We ran HSE06 ΔSCF on r2SCAN+rVV10 geometries on a surface Al atom (bonded to 5 O; 1.4 Å below the adsorbate-free surface's top heavy atom) beside intact adsorbed BBr3 on hydroxylated (0001) surface of α-Al2O3 with a bridging OH density of 15.3 nm⁻² (coverage = 0.73/nm2) (remark: its lab check passed, but had no case like this; its calibration, in a metal, may not carry over; a bond of the surface opens) and found that its Al 2p3/2 XPS binding energy referred to the vacuum level of the surface before adsorption and calibrated to a single measured peak is 77.89 eV.